r2SCAN+rVV10 run on tin diiodide (201) surface (C2/m), outermost layer I, subsurface I and Sn finished: half the trace of the surface stress tensor (tensile positive) = 0.2 N/m
r2SCAN meta-GGA run on Fe3UB2 (0001) surface (P6/mmm), outermost layer half a layer of Fe, subsurface UB2 finished: half the trace of the surface stress tensor (tensile positive) = 2.6 N/m
r2SCAN meta-GGA run on tau-manganese aluminum (101) surface (P4/mmm), outermost layer MnAl, subsurface MnAl finished: half the trace of the surface stress tensor (tensile positive) = 0.4 N/m
r2SCAN meta-GGA run on Pd5Ge (010) surface (C2/m), outermost layer Pd5Ge, subsurface Pd5Ge finished: half the trace of the surface stress tensor (tensile positive) = 2.0 N/m
r2SCAN meta-GGA run on Cr2DySi2 (101) surface (I4/mmm), outermost layer half a layer of Dy, subsurface Cr finished: half the trace of the surface stress tensor (tensile positive) = -0.1 N/m
r2SCAN meta-GGA run on ZnTi6N4 (Cmcm), (010) surface, ending in 2 Ti over Zn finished: half the trace of the surface stress tensor (tensile positive) = 0.6 N/m
r2SCAN meta-GGA run on Ru2SrO8 (10-11) surface (R-3), outermost layer O, subsurface RuO finished: half the trace of the surface stress tensor (tensile positive) = 0.0 N/m
r2SCAN meta-GGA run on Al11Cr4 (10-1) surface (P-1), outermost layer Al, subsurface Al and CrAl3 finished: half the trace of the surface stress tensor (tensile positive) = -0.1 N/m
r2SCAN meta-GGA run on Ta2S (Pbcm), (001) surface, ending in half a plane of S over Ta finished: half the trace of the surface stress tensor (tensile positive) = 1.4 N/m
r2SCAN+rVV10 run on La2Bi (I4/mmm), (001) surface, ending in La over Bi finished: half the trace of the surface stress tensor (tensile positive) = 0.2 N/m
r2SCAN+rVV10 run on YbPo (111) surface (Fm-3m), outermost layer half a layer of Po, subsurface Yb finished: half the trace of the surface stress tensor (tensile positive) = -0.1 N/m
r2SCAN meta-GGA run on FeTa3S6 (P6322), (0001) surface, ending in half a plane of Fe over 3 S finished: half the trace of the surface stress tensor (tensile positive) = -0.3 N/m